Simulation summary

Formula; Space group; System; Method; Result
Ni2 Pd1; I4/mmm; Li_i; r2SCAN meta-GGA; "single-Li insertion potential -1.98 V; excess volume of the cell with one added Li atom over the pristine cell 14.1 Å³; net spin moment change of the simulation cell after inserting one lithium atom 0.64 μB"
Cd1 O40 Si8 Zn15; P1; -; r2SCAN meta-GGA; magnetic moment per atom 0.00 μB per atom